First-principles data

We ran RPBE + dilute-defect thermodynamics on a native Al interstitial (Al_i) in tantalum trialuminide (space group I4/mmm) (Al-Al dumbbell on the Al site, approximately along ⟨001⟩, D0_22 structure) (remark: not checked against measurements) and found that its effective formation energy at 300 °C in the stoichiometric crystal is 3.93 eV, its E_f^eff (300 °C, 0.2 at.% excess Al) is 3.54 eV and its E_f^eff (300 °C, 0.2 at.% excess Ta) is 4.22 eV.
When the fourth transition state in the aqueous cleavage of the Sn-O bond of Sn(OH)3-OSi(OH)3 (a cluster model of a silicate of Sn) by HF2⁻ (3 further explicit waters, etchant at 1 mol/L, a path on which the metal first binds the new group; at this point: Sn-O breaks) is calculated with ωB97M-V/SMD//B3LYP-D4, the Sn-O WBO (bond to leaving group) is 0.04, the IAO partial charge of the central Sn is 2.04 e and the IAO partial charge of the leaving oxygen atom is -0.91 e.